With WC, we obtain for neutral antisite In on the Ag sublattice (next to 12 Ag) in trigonal In₄Ag₅Au₃ (P3m1, no. 156) (48-atom supercell) a density of states N(E) averaged over approximately EF ± 0.4 eV of 0.315 states/eV per atom.